Computed values

Q: What does HSE06 on r2SCAN geometries give for an O atom (bonded to 1 In and 3 Zn; 2.71 Å from the defect) at an O vacancy holding one H (charge +1; as H on metal; the missing O was bonded to 2 Ga and 1 Zn; nearest metals Zn at 2.2 Å, Ga at 2.2 Å, Ga at 2.4 Å, Zn at 2.8 Å and Ga at 3.2 Å) in amorphous-phase InGaZnO4 (remark: such values missed their lab check; a learned potential made the glass)?
A: The C_Q (e²qQ/h) of ¹⁷O is -2.96 MHz.